Task: estimate the PET-OMat-S (machine-learned potential) result for Co2GaSn3 (Fmm2) (remark: doubtful: the cell and its end members may not have kept one structure).
Answer: energy of mixing from CoSn2 and CoGa2 in the I4/mcm structure 35.68 meV/atom